First-principles data

r²SCAN gives Co2Hf2In5Zr2 (Pbam) a density of 9.35 g/cm³, an energy above competing phases of 81 meV/atom, a cohesive energy of 4.44 eV/atom and a states at Fermi level of 0.51 per eV per atom.

r²SCAN predicts that the (100) surface of Hf3Ge (P42/n) has a work function of 3.62 eV.

G0W0 with spin-orbit coupling predicts that Ba2HfS4 (I4/mmm) has a calculated band gap of 2.08 eV.

the study of adsorption in HSE06 (starting from r2SCAN's structures) gives the ZrNiAl-type HfPRu (11-21) surface an adsorption energy of H by HSE06 of -1.117 eV.